First-principles data

Q: What does r2SCAN give for tetragonal CdNaSb [P4/nmm, tetragonal]?
A: The direction-averaged hole mass mh (harmonic mean) is 0.175 m₀.

Q: What does PBEsol give for ZnGa2SeS3 [Cm] (remark: doubtful)?
A: The direction-averaged hole mass mh (harmonic mean) is 0.375 m₀.

Task: estimate the r2SCAN result for cubic Cs2H6Si [Fm-3m, cubic].
Answer: direction-averaged hole mass mh (harmonic mean) 2.117 m₀

Q: What does MGGAC give for CaIn2O4 [Fd-3m] (remark: doubtful)?
A: The direction-averaged hole mass mh (harmonic mean) is 1.838 m₀.

Q: What does r2SCAN give for orthorhombic Ba4ClI4Sb [Immm, orthorhombic]?
A: The direction-averaged hole mass mh (harmonic mean) is 0.742 m₀ and the max. Γ phonon freq. (computed cell) is 127.6 cm^-1.

Q: What does PBEsol give for rhombohedral O3SbY [R3m, rhombohedral]?
A: The direction-averaged hole mass mh (harmonic mean) is 2.099 m₀, the G_VRH is 23.95 GPa, the Hill-averaged Young's modulus is 64.49 GPa, the elastic stiffness c11 is 146.3 GPa and the elastic stiffness c12 is 91.10 GPa.

Task: estimate the PBEsol result for triclinic AlGa3Ge2O8 [P1, triclinic] (remark: doubtful).
Answer: direction-averaged hole mass mh (harmonic mean) 2.089 m₀

Q: What does r2SCAN give for RbK4AuAs2 [R-3m] (remark: doubtful)?
A: The direction-averaged hole mass mh (harmonic mean) is 0.936 m₀.

Task: estimate the PBEsol result for tetragonal Br2Cl4Cs2Se [I4/mmm, tetragonal].
Answer: direction-averaged hole mass mh (harmonic mean) 2.061 m₀, G_VRH 6.61 GPa, Hill-averaged Young's modulus 16.61 GPa, elastic stiffness c11 21.61 GPa and elastic stiffness c12 5.58 GPa

Task: estimate the PBEsol result for LuCuOS [Cmme].
Answer: direction-averaged hole mass mh (harmonic mean) 0.387 m₀, G_VRH 35.53 GPa, Hill-averaged Young's modulus 94.96 GPa, Poisson's ratio (Hill) 0.336 and longitudinal sound speed in the polycrystalline material 4.271 km/s

Q: What does PBEsol give for monoclinic CdPbS2Sn4Te4 [Cm, monoclinic] (remark: doubtful: the gap is so narrow that the bands may be inverted)?
A: The direction-averaged hole mass mh (harmonic mean) is 0.139 m₀.

Task: estimate the SCAN+rVV10 result for orthorhombic CsRbTe2 [Pmc21, orthorhombic].
Answer: direction-averaged hole mass mh (harmonic mean) 0.640 m₀ and mixing enthalpy with respect to Pbam CsTe and Pbam RbTe 8.816 meV/atom

Task: estimate the r2SCAN result for rhombohedral RbTe2Y [R-3m, rhombohedral].
Answer: direction-averaged hole mass mh (harmonic mean) 0.377 m₀

Task: estimate the r2SCAN result for orthorhombic Al2Ga2PSb3 [Fmm2, orthorhombic].
Answer: direction-averaged hole mass mh (harmonic mean) 0.174 m₀ and max. Γ phonon freq. (computed cell) 395.9 cm^-1

Q: What does PBEsol give for monoclinic AlGeO8Sc3 [Cm, monoclinic]?
A: The direction-averaged hole mass mh (harmonic mean) is 1.953 m₀, the G_VRH is 55.85 GPa, the Hill-averaged Young's modulus is 147.7 GPa, the Poisson's ratio (Hill) is 0.322 and the longitudinal sound speed in the polycrystalline material is 7.191 km/s.

Task: estimate the PBEsol result for rhombohedral GeIn4O14Si3 [R-3m, rhombohedral].
Answer: direction-averaged hole mass mh (harmonic mean) 3.096 m₀, G_VRH 96.88 GPa, Hill-averaged Young's modulus 255.3 GPa, max. Γ phonon freq. (computed cell) 838.4 cm^-1, mixing enthalpy with respect to Fd-3m In2Si2O7 and Fd-3m In2Ge2O7 -2.224 meV/atom and Poisson's ratio (Hill) 0.318